monoclinic lanthanum cobalt nitride (La8Co2N) (space group C2/m) / r²SCAN / elastic constant C11 34.7 GPa / elastic constant C12 14.7 GPa / elastic constant C13 21.3 GPa / elastic constant C22 71.3 GPa / elastic constant C23 15.4 GPa / elastic constant C33 34.1 GPa
hexagonal La-Co-Ga compound LaCo4Ga (space group P6/mmm) / r²SCAN / mean La Bader volume 20.1 Å^3 / mean Co Bader volume 13.8 Å^3 / mean Ga Bader volume 16.3 Å^3
monoclinic barium tin telluride (BaSnTe3) (space group C2/m) / r2SCAN+rVV10 shifted to the HSE06 gap / refractive index n (λ → ∞) 3.06 / ε∞ 9.38 / RI at 589 nm 3.21 / optical birefringence (λ → ∞) 0.538 / birefringence at a wavelength of 589 nm 0.248 / lowest photon energy with direct absorption coefficient α_dir ≥ 1 μm⁻¹ 1.33 eV
cubic Zr-Ni-Sn compound ZrNi4Sn (space group F-43m) / r²SCAN / average partial charge on zirconium by Bader partitioning 1.60 e / average partial charge on nickel by Bader partitioning -0.43 e / average partial charge on tin by Bader partitioning 0.12 e
orthorhombic RbAg2AsS4 (space group I222) / r2SCAN+rVV10 / energy separation between the two highest valence bands 1.09 eV
tetragonal yttrium platinum gallium germanide (Y2Pt4GaGe3) (space group P-4m2) / r²SCAN / electron occupation of the 4d subshell per yttrium atom 2.0 / normalized first moment of the occupied Y 4d projected density of states about EF -2.77 eV / electron occupation of the 5d subshell per platinum atom 9.0 / normalized first moment of the occupied Pt 5d projected density of states about EF -4.08 eV / electron occupation of the 4s subshell per gallium atom 1.1 / normalized first moment of the occupied Ga 4s projected density of states about EF -7.24 eV
monoclinic Ba3NF3 (space group P21/m) / r²SCAN / elastic constant C44 22.4 GPa / elastic constant C55 14.8 GPa / elastic constant C66 27.4 GPa / elastic constant C15 -7.8 GPa / elastic constant C25 -1.0 GPa / elastic constant C35 -0.8 GPa
monoclinic Sr3SbAs (space group P21/c) / HSE06 / calculated smallest valence-to-conduction band separation at the same k-point 1.13 eV / calculated band gap with SOC 1.10 eV / calculated spin-orbit-corrected direct band-gap energy 1.10 eV
YAcNpO6 (space group P-31c) / r2SCAN+U / dNN(Np–O) 2.07 Å / dNN(Y–O) 2.26 Å / dNN(Ac–O) 2.56 Å
monoclinic rubidium potassium cerium chloride (Rb2KCeCl6) (space group P21/c) / r2SCAN+U / E_f -2.45 eV per atom
orthorhombic Pd-Ag compound Pd3Ag (space group Imm2) / r²SCAN / EFG tensor eigenvalue Vzz for Ag 1.93 ×10²¹ V/m² / EFG asymmetry parameter η at the Ag site 0.24
tetragonal Ra2YO3Cl (space group P4/nmm) / r2SCAN + spin-orbit coupling / spin splitting of the valence band 0.00 meV / α (VB spin splitting) 0.00 eV Å / spin-splitting energy ΔE (CB) 0.00 meV / spin-splitting coefficient α for conduction electrons 0.00 eV Å
cubic ordered Ba0.5Ca0.5Rh2 (space group F-43m) / r²SCAN / cell volume per atom 19.0 Å³ per atom
Y2IrPd (space group Fm-3m) / r²SCAN / modulus of rigidity (G) 41.2 GPa / E 111 GPa / Poisson's ratio σ 0.34 / density ρ 9.63 g/cm³ / bulk modulus of elasticity 118 GPa / universal anisotropic index 0.00
C10H11N3O2 (space group P-1) / r2SCAN+rVV10 / average partial charge on carbon by Bader partitioning 0.23 e / average partial charge on hydrogen by Bader partitioning 0.09 e / average partial charge on oxygen by Bader partitioning -0.52 e / average partial charge on nitrogen by Bader partitioning -0.77 e
InGaAs2 (space group I-42d) / r2SCAN+rVV10 / elastic constant C11 101 GPa / elastic constant C12 50.4 GPa / elastic constant C13 50.5 GPa / elastic constant C33 97.9 GPa / elastic constant C44 48.2 GPa / elastic constant C66 48.1 GPa
triclinic chromium titanium oxide (Cr2Ti7O17) (space group P-1) / r2SCAN+U / net spin moment 0.00 μ_B/atom
tetragonal Ag-Al compound AgAl4 (space group I4/m) / r²SCAN / reflectance trough wavelength 600 nm / reflectivity at the dip wavelength 75 %
orthorhombic Ta-W compound Ta2W (space group Cmcm) / r²SCAN / width of the hyperbolic frequency range 0.00 eV / mean imaginary part of the interband dielectric function from 800 to 2500 nm 35
RuRh3 (space group P4/mmm) / r²SCAN / interband part of Im ε(ω) at a photon energy of 0.5 eV 190 / interband part of Im ε(ω) at a photon energy of 0.75 eV 104 / interband part of Im ε(ω) at a photon energy of 1 eV 68 / interband part of Im ε(ω) at a photon energy of 1.25 eV 56 / interband part of Im ε(ω) at a photon energy of 1.5 eV 50 / interband part of Im ε(ω) at a photon energy of 2 eV 35
monoclinic cesium rubidium bismuth oxide (CsRbBi2O4) (space group C2) / r²SCAN / unsigned quadrupole coupling constant (QCC) of Rb 17.6 MHz / frequency of the uppermost Rb NQR line 9.34 MHz
monoclinic lanthanum palladium platinum nitride (La6Pd2PtN) (space group P21/c) / r²SCAN / mean La Bader volume 26.6 Å^3 / mean Pd Bader volume 33.9 Å^3 / mean Pt Bader volume 32.8 Å^3 / mean N Bader volume 16.0 Å^3
monoclinic lithium hafnium iridium oxide (Li4HfIrO6) (space group C2) / r²SCAN / average partial charge on lithium by Bader partitioning 0.90 e / average partial charge on hafnium by Bader partitioning 2.62 e / average partial charge on iridium by Bader partitioning 1.61 e / average partial charge on oxygen by Bader partitioning -1.31 e
cubic Ti-Fe-Sn compound TiFe4Sn (space group F-43m) / r²SCAN / K0 143 GPa